Ge1 Pd1 (No. 129)
functional: r2SCAN meta-GGA
calculated density: 9.450 g/cm^3
mean distance to the closest neighbouring atom: 2.535 angstrom
length of lattice vector a: 3.510 angstrom
lattice parameter c: 5.108 angstrom
mean Pd-site bond distance (CN = 10): 2.758 angstrom